Computed values

Within HSE12, In substituting for Al (4-fold site) in Sr2Pt4CuAl3 (P-4m2) (1 in 12) is found to have a density of states within about 0.4 eV of the Fermi level of 0.353 states/eV per atom.
Within HISS, fluorine on the oxygen site (site 1 of 2) in La6CN2O3 (C2/m, No. 12) (16.7% F) is found to have a density of states within about 0.4 eV of the Fermi level of 0.233 states/eV per atom.
Gold on the manganese site (site 2 of 3) in Mn3WO6 (R3, No. 146) (1 in 12) was studied in r²SCAN, where its net spin moment of the cell equals 16 μB and its largest spin moment on one atom equals 4.308 μB.
Within r²SCAN, germanium on the indium site (site 1 of 6) in In3N2As (P3m1, No. 156) (1 in 18) is found to have a lattice constant a of 3.766 Å, a lattice constant c of 18.65 Å, a mean distance from the doped site to its nearest neighbour of 1.919 Å and a change in volume per atom of -0.830 %.
Hf2Mn3Ge (P6_3/mmc, No. 194) was studied in SevenNet-0 (machine-learned potential) (remark: doubtful: the cell is unstable against strain in DFT), where its shear modulus (Hill average) equals 49.57 GPa, its Young's modulus (Hill average) equals 133.3 GPa, its elastic constant C11 equals 191.1 GPa, its elastic constant C12 equals 98.96 GPa, its elastic constant C13 equals 113.5 GPa and its elastic constant C33 equals 275.4 GPa.
Within TASK, ScSCl (Pmmn) (remark: doubtful) is found to have a hole mass (harmonic mean over directions) of 0.737 m_e.
Within MS1, a neutral gallium vacancy (site 5 of 6) in Ga8N7P (Cm, No. 8) (32-atom cell) (remark: doubtful: the moment doesn't fit the electron count, so bands are partly filled on this k-mesh) is found to have a net spin moment of the cell of 1.625 μB and a largest spin moment on one atom of 0.454 μB.
Within HSE06, phosphorus on the carbon site (site 4 of 5) in NbWSi3C5 (P3m1, No. 156) (1 in 20) is found to have a density of states within about 0.4 eV of the Fermi level of 0.263 states/eV per atom.
Within r2SCAN+rVV10, monoclinic FeAsO4 (remark: not the ground state) is found to have a magnetic moment of 0.8 μB/atom.
Within TM, Mg3AgIn12 (P4/mmm, No. 123) is found to have a density of states within about 0.4 eV of the Fermi level of 0.393 states/eV per atom.
Within HSE06, bromine on the chlorine site in a sheet of LiO2Cl (1 in 8) is found to have a substitution energy of 0.3 eV.
Within r2SCAN+D3(BJ), Mo3S2Se3Te (Cm, No. 8) is found to have a formation energy of -0.8 eV/atom.